Calculated properties

With DFT-PBEsol, we obtain for TiRu2CN2 (P-3m1) a ρλ figure of merit for basal-plane transport of 10.54 10⁻¹⁶ Ω m², a ρ$_{0λ}$ along c of 9.525 10⁻¹⁶ Ω m², a VRH Poisson's ratio of 0.352, a longitudinal sound velocity v$_{l}$ (polycrystalline) of 7.105 km s⁻¹, a S-wave velocity of the polycrystalline material of 3.392 km s⁻¹ and a Debye temperature (elastic) of 535.7 K.
Calculations on AlZn (I4$_{1}$/amd) with SG4 yield a ρλ figure of merit for basal-plane transport of 5.771 10⁻¹⁶ Ω m² and a ρ$_{0λ}$ along c of 6.445 10⁻¹⁶ Ω m².
Calculations on TaRu$_{2}$ (I4/mmm) with DFT-PBEsol yield a ρλ figure of merit for basal-plane transport of 6.608 10⁻¹⁶ Ω m² and a ρ$_{0λ}$ along c of 16.80 10⁻¹⁶ Ω m².
With SCAN, we obtain for fcc calcium metal (under uniaxial strain of +3% in the [111] direction, other dimensions fixed) a ρλ figure of merit for basal-plane transport of 11.99 10⁻¹⁶ Ω m² and a ρ$_{0λ}$ along c of 13.29 10⁻¹⁶ Ω m².
Calculations on PtPdSi (P4/nmm) with DFT-PBEsol yield a ρλ figure of merit for basal-plane transport of 29.93 10⁻¹⁶ Ω m², a ρ$_{0λ}$ along c of 44.61 10⁻¹⁶ Ω m², a VRH Poisson's ratio of 0.388, a longitudinal sound velocity v$_{l}$ (polycrystalline) of 4.732 km s⁻¹, a S-wave velocity of the polycrystalline material of 2.024 km s⁻¹ and a Debye temperature (elastic) of 280.3 K.
With DFT-r2SCAN, we obtain for Zr$_{2}$PdIn (P4/mmm) a ρλ figure of merit for basal-plane transport of 11.69 10⁻¹⁶ Ω m² and a ρ$_{0λ}$ along c of 13.95 10⁻¹⁶ Ω m².
Calculations on CuAlTe2 (R-3m) with DFT-r2SCAN yield a ρλ figure of merit for basal-plane transport of 19.07 10⁻¹⁶ Ω m² and a ρ$_{0λ}$ along c of 17.64 10⁻¹⁶ Ω m².
With DFT-r2SCAN, we obtain for Lu$_{2}$GaTe (R$\bar{3}$m) a ρλ figure of merit for basal-plane transport of 16.88 10⁻¹⁶ Ω m² and a ρ$_{0λ}$ along c of 82.37 10⁻¹⁶ Ω m².
Calculations on SrPtSi2 (R-3m) with DFT-r2SCAN yield a ρλ figure of merit for basal-plane transport of 15.07 10⁻¹⁶ Ω m² and a ρ$_{0λ}$ along c of 34.89 10⁻¹⁶ Ω m².
Calculations on MgAgInSn (P3m1) (on the lattice of MgPdInSn) with DFT-r2SCAN yield a ρλ figure of merit for basal-plane transport of 16.19 10⁻¹⁶ Ω m² and a ρ$_{0λ}$ along c of 18.48 10⁻¹⁶ Ω m².
With AM05, we obtain for TaPdS2 (R-3m) a ρλ figure of merit for basal-plane transport of 17.46 10⁻¹⁶ Ω m² and a ρ$_{0λ}$ along c of 50.93 10⁻¹⁶ Ω m².
Calculations on LaZr$_{3}$ (P4/mmm) with DFT-PBEsol yield a ρλ figure of merit for basal-plane transport of 7.159 10⁻¹⁶ Ω m², a ρ$_{0λ}$ along c of 10.81 10⁻¹⁶ Ω m², a VRH Poisson's ratio of 0.292, a longitudinal sound velocity v$_{l}$ (polycrystalline) of 3.930 km s⁻¹, a S-wave velocity of the polycrystalline material of 2.130 km s⁻¹ and a Debye temperature (elastic) of 243.6 K.
With DFT-r2SCAN, we obtain for VRu$_{2}$Zn (P4/mmm) a ρλ figure of merit for basal-plane transport of 8.315 10⁻¹⁶ Ω m² and a ρ$_{0λ}$ along c of 15.27 10⁻¹⁶ Ω m².
With DFT-r2SCAN, we obtain for Ba2Rh (P-3m1) (on the lattice of Ba2Au) a ρλ figure of merit for basal-plane transport of 30.79 10⁻¹⁶ Ω m² and a ρ$_{0λ}$ along c of 27.83 10⁻¹⁶ Ω m².
Calculations on CaYSn$_{2}$ (P4/mmm) with DFT-r2SCAN yield a ρλ figure of merit for basal-plane transport of 10.77 10⁻¹⁶ Ω m² and a ρ$_{0λ}$ along c of 22.18 10⁻¹⁶ Ω m².
Calculations on In$_{2}$PtAg (P4/mmm) with DFT-PBEsol yield a ρλ figure of merit for basal-plane transport of 11.85 10⁻¹⁶ Ω m², a ρ$_{0λ}$ along c of 11.64 10⁻¹⁶ Ω m², a VRH Poisson's ratio of 0.430, a longitudinal sound velocity v$_{l}$ (polycrystalline) of 3.413 km s⁻¹, a S-wave velocity of the polycrystalline material of 1.195 km s⁻¹ and a Debye temperature (elastic) of 153.6 K.
Calculations on SrMgPdSi2 (I-4m2) with DFT-PBEsol yield a ρλ figure of merit for basal-plane transport of 18.27 10⁻¹⁶ Ω m², a ρ$_{0λ}$ along c of 16.89 10⁻¹⁶ Ω m², a VRH Poisson's ratio of 0.246, a longitudinal sound velocity v$_{l}$ (polycrystalline) of 5.606 km s⁻¹, a S-wave velocity of the polycrystalline material of 3.254 km s⁻¹ and a Debye temperature (elastic) of 401.0 K.
Calculations on TaZnGaAl (I-4m2) with DFT-r2SCAN yield a ρλ figure of merit for basal-plane transport of 16.16 10⁻¹⁶ Ω m² and a ρ$_{0λ}$ along c of 13.82 10⁻¹⁶ Ω m².
Calculations on VMoAs$_{2}$ (P$\bar{3}$m1) with DFT-r2SCAN yield a ρλ figure of merit for basal-plane transport of 16.40 10⁻¹⁶ Ω m² and a ρ$_{0λ}$ along c of 11.22 10⁻¹⁶ Ω m².
Calculations on Ir$_{5}$In (P$\bar{6}$2m) with DFT-PBEsol yield a ρλ figure of merit for basal-plane transport of 13.35 10⁻¹⁶ Ω m², a ρ$_{0λ}$ along c of 9.963 10⁻¹⁶ Ω m², a VRH Poisson's ratio of 0.304, a longitudinal sound velocity v$_{l}$ (polycrystalline) of 4.631 km s⁻¹, a S-wave velocity of the polycrystalline material of 2.458 km s⁻¹ and a Debye temperature (elastic) of 331.4 K.
With AM05, we obtain for fcc copper (ε_[001] = -1%, uniaxial) a ρλ figure of merit for basal-plane transport of 6.492 10⁻¹⁶ Ω m², a ρ$_{0λ}$ along c of 6.522 10⁻¹⁶ Ω m², a strain-induced change in total energy of 0.188 meV atom⁻¹ and a σ$_{uniaxial}$ (tensile > 0) of -0.555 GPa.
With DFT-PBEsol, we obtain for Zr$_{2}$AlN (R3m) (same cell size and shape as Zr$_{2}$GaN) a ρλ figure of merit for basal-plane transport of 14.18 10⁻¹⁶ Ω m² and a ρ$_{0λ}$ along c of 24.31 10⁻¹⁶ Ω m².
Calculations on scandium monosulphide (P$\bar{6}$m2) with DFT-r2SCAN yield a ρλ figure of merit for basal-plane transport of 8.492 10⁻¹⁶ Ω m² and a ρ$_{0λ}$ along c of 12.42 10⁻¹⁶ Ω m².
With DFT-PBEsol, we obtain for Ta2NbMo3 (R-3m) a ρλ figure of merit for basal-plane transport of 11.99 10⁻¹⁶ Ω m², a ρ$_{0λ}$ along c of 13.33 10⁻¹⁶ Ω m², a VRH Poisson's ratio of 0.362, a longitudinal sound velocity v$_{l}$ (polycrystalline) of 5.229 km s⁻¹, a S-wave velocity of the polycrystalline material of 2.434 km s⁻¹ and a Debye temperature (elastic) of 317.2 K.